First-principles data

- ScTiCu4In2 (P4/mmm): LDA formation energy per atom -0.25 eV atom⁻¹